{"formula": "La₂O₃ (amorphous)", "case": "reaction La-O + H2O → La-OH + H-O of one molecule with one La-O bond, one site picked for a low TS, d(La–O) = 2.45 Å, CN(attacked La) = 6 O, CN(leaving O) = 4 La, ∠La–O–La = 91°, 102°, 152° to the bond", "xc": "r2SCAN+rVV10", "remark": "barely checked against measurements; a learned potential made the glass; other bonds change too; probably about 0.2 eV too low, to judge by coupled cluster on molecules; the search is unsure in glasses with a metal; the attacked bond doesn't fully break", "transition-state energy (relative to the free gas and the empty glass) [eV]": -1.46}
{"formula": "amorphous Ga-Zn oxide (Ga:Zn = 1:5)", "case": "O atom (bonded to 1 Ga and 3 Zn; 3.49 Å from the defect) at an O vacancy (charge 0; the missing O was bonded to 1 Ga and 2 Zn; nearest metals Zn at 1.6 Å, Zn at 1.6 Å, Ga at 2.4 Å, Zn at 2.7 Å and Zn at 2.8 Å)", "xc": "HSE06 on r2SCAN geometries", "remark": "such values missed their lab check; a learned potential made the glass; the sign means little, as η is near 1", "quadrupole coupling C_Q of ¹⁷O [MHz]": 3.38}